| formula | space group | case | method | remark | result |
|---|---|---|---|---|---|
| CoNi2 | Immm | (001) surface, 3.7 Å film | DFT-r2SCAN | - | work function Φ 4.32 eV |
| GaB2As2Sb | Imm2, #44 | (1 0 0) surface plane, 3.5 Å thick layer | DFT-r2SCAN | - | E_surf 0.58 J m⁻² |
| La2Pt3GaSi4 | C222, #21 | substitutional Sr on the La site, sublattice concentration 1/6 | DFT-r2SCAN | - | unit-cell parameter a 6.057 angstrom; cell parameter along the b axis 6.068 angstrom; unit-cell parameter c 10.02 angstrom; ⟨dNN⟩ (dopant site, 16-fold coordination) 3.288 angstrom; per-atom volume change ΔV/V0 0.118 % |
| La3Cr2N6 | I4/mmm, #139 | (1 0 1) surface plane, 11.2 Å thick layer | DFT-r2SCAN | doubtful | work function Φ 3.60 eV |
| TaTi2Mo5 | P42/mmc, #131 | - | MACE-MPA-0 (machine-learned potential) | - | formation enthalpy -0.12 eV per atom |
| ScTa3Ru4 | P4/mmm | - | DFT-PBEsol | - | mean density of states in a window of roughly ±0.4 eV centred on EF 0.926 states/eV per atom |
| AlB2-type HfB2 | P6/mmm | Rh substituting for Hf, 1 in 8 | DFT-r2SCAN | - | ΔE_sub 4.41 eV |
| Pb3S2Br2 | - | (001) thin film, roughly 8 angstroms thick, using the ordered phase's crystallographic axes, outermost bromine atoms replaced by iodine | DFT-HSE06 | - | electron affinity (EA) 3.46 eV |